Computed values

r2SCAN predicts that monoclinic CaZnIrO₅ [C2/c] has an Ir-projected spin moment magnitude from a calculation with spin-orbit coupling of 0.96 Bohr magnetons.